Calculated properties

## CrN2H6F3 in C2/m, no. 12
r²SCAN+rVV10 results
net spin moment: 0.00 Bohr magnetons per atom

## antifluorite sodium telluride
r²SCANh results
net spin moment: 0.00 Bohr magnetons per atom

## PdMnThSi2 in P42/mmc, no. 131
r²SCAN results
remark: the magnetic order is undecided
net spin moment: 0.00 Bohr magnetons per atom

## BaTe2O6 in Cmcm
GGA-PBE results
net spin moment: 0.00 Bohr magnetons per atom

## uranium diarsenide in P4/nmm, no. 129
r²SCAN results
net spin moment: 0.00 Bohr magnetons per atom

## W2Ti3O11Cl2 in P21, no. 4
r²SCAN results
net spin moment: 0.00 Bohr magnetons per atom

## potassium vanadium trifluoride in R-3m, no. 166
PBE0 results
net spin moment: 0.00 Bohr magnetons per atom

## AgMg2LiC6 in P1, no. 1
r²SCAN results
net spin moment: 0.00 Bohr magnetons per atom